rock-salt SrO (space group Fm-3m) by HSE06 -> magnetic moment per atom 0.00 μ_B/atom
CuGaTe4Zn2 (space group I-42m) by r2SCANh -> magnetic moment per atom 0.00 μ_B/atom